DFT results

| formula | symmetry | method | density of states within about 0.4 eV of the Fermi level [states/eV per atom] | spin polarisation near the Fermi level [%] | largest spin moment on one atom [μB] |
|---|---|---|---|---|---|
| NiPt3 | R-3m, #166 | MGGAC | 1.138 | -40.75 | 0.982 |